* CHCOH on Al/Ru-terminated RuAl(110): optB88-vdW//rev-vdW-DF2 (remark: the same calculation in rev-vdW-DF2 missed its lab check on binding energies) Gibbs adsorption energy within the harmonic approximation at 200 °C and 10 Pa -1.91 eV, Gibbs adsorption energy within the harmonic approximation at 300 °C and 10 Pa -1.63 eV, Gibbs adsorption energy within the harmonic approximation at 400 °C and 10 Pa -1.35 eV
* HCN surface species on a Ni2Al3(10-11) slab with aluminum termination: rev-vdW-DF2 (remark: this method missed its lab check on binding energies) Gibbs adsorption energy within the harmonic approximation at 200 °C and 10 Pa -1.20 eV, Gibbs adsorption energy within the harmonic approximation at 300 °C and 10 Pa -0.94 eV, Gibbs adsorption energy within the harmonic approximation at 400 °C and 10 Pa -0.68 eV
* AlH2(N(CH3)2) adsorbed on Al/Cu-terminated η2-CuAl(001) (axes b < c < a): r2SCAN+rVV10//rev-vdW-DF2 (remark: the same calculation in rev-vdW-DF2 missed its lab check on binding energies) Gibbs adsorption energy within the harmonic approximation at 200 °C and 10 Pa -1.47 eV, Gibbs adsorption energy within the harmonic approximation at 300 °C and 10 Pa -1.19 eV, Gibbs adsorption energy within the harmonic approximation at 400 °C and 10 Pa -0.91 eV
* AlHF2 surface species on a NiAl(100) slab with aluminum termination: RPBE//rev-vdW-DF2 (remark: the same calculation in rev-vdW-DF2 missed its lab check on binding energies) Gibbs adsorption energy within the harmonic approximation at 200 °C and 10 Pa -0.58 eV, Gibbs adsorption energy within the harmonic approximation at 300 °C and 10 Pa -0.32 eV, Gibbs adsorption energy within the harmonic approximation at 400 °C and 10 Pa -0.06 eV
* cyclo[C(CH3)(SiCl3)CHCHCHCH] adsorbed on Si-terminated ZrSi2(021) (axes c < a < b): r2SCAN+rVV10//rev-vdW-DF2 (remark: the same calculation in rev-vdW-DF2 missed its lab check on binding energies) Gibbs adsorption energy within the harmonic approximation at 200 °C and 10 Pa 0.19 eV, Gibbs adsorption energy within the harmonic approximation at 300 °C and 10 Pa 0.49 eV, Gibbs adsorption energy within the harmonic approximation at 400 °C and 10 Pa 0.79 eV
* Al(CH3)I2 on aluminum-terminated D0₂₃-structured ZrAl3(110): RPBE//rev-vdW-DF2 (remark: the same calculation in rev-vdW-DF2 missed its lab check on binding energies; some starts fell apart, so it may be short-lived) Gibbs adsorption energy within the harmonic approximation at 200 °C and 10 Pa 0.39 eV, Gibbs adsorption energy within the harmonic approximation at 300 °C and 10 Pa 0.67 eV, Gibbs adsorption energy within the harmonic approximation at 400 °C and 10 Pa 0.95 eV
* CH3CH2CH2N(CH3)CH3 adsorbed on Ni/Si-terminated NiSi(010) (axes b < a < c): optB88-vdW//rev-vdW-DF2 (remark: the same calculation in rev-vdW-DF2 missed its lab check on binding energies) Gibbs adsorption energy within the harmonic approximation at 200 °C and 10 Pa 0.07 eV, Gibbs adsorption energy within the harmonic approximation at 300 °C and 10 Pa 0.34 eV, Gibbs adsorption energy within the harmonic approximation at 400 °C and 10 Pa 0.62 eV